Simulation summary

Within PBEsol, Sr$_2$ZnSi$_3$ [Cm, No. 8] is found to have a mean distance from the Si site to its first shell of neighbours of 2.828 Å.